DFT results

* NaCuSn4Te5 (I-4): r2SCAN meta-GGA m*_e along the lightest axis 0.14 mₑ, largest principal value of the conduction-band effective mass tensor 0.46 mₑ, conduction-band density of states effective mass 1.265 mₑ, CB to CB+1 separation ΔE at the CBM k-point 0.18 eV, hole effective mass in the lightest direction 0.116 mₑ, hole effective mass in the heaviest direction 0.248 mₑ
* NaTl₂ScCl₆ (Fm-3m): r2SCAN meta-GGA m*_e along the lightest axis 3.819 mₑ, largest principal value of the conduction-band effective mass tensor 3.819 mₑ, conduction-band density of states effective mass 8.415 mₑ, CB to CB+1 separation ΔE at the CBM k-point 0.00 eV, hole effective mass in the lightest direction 2.064 mₑ, hole effective mass in the heaviest direction 2.064 mₑ
* CaIn₂N₂ (P6₃/mmc): r2SCAN meta-GGA m*_e along the lightest axis 0.09 mₑ, largest principal value of the conduction-band effective mass tensor 0.18 mₑ, conduction-band density of states effective mass 0.14 mₑ, CB to CB+1 separation ΔE at the CBM k-point 1.44 eV, minimum CB to CB+1 separation ΔE_min around the CBM 1.28 eV, magnitude of the exchange splitting of the conduction band edge 0.00 eV
* BaZnSnS₄ (I-4): r2SCAN meta-GGA m*_e along the lightest axis 0.50 mₑ, largest principal value of the conduction-band effective mass tensor 0.60 mₑ, conduction-band density of states effective mass 0.49 mₑ, CB to CB+1 separation ΔE at the CBM k-point 1.58 eV, minimum CB to CB+1 separation ΔE_min around the CBM 1.43 eV, hole effective mass in the lightest direction 1.57 mₑ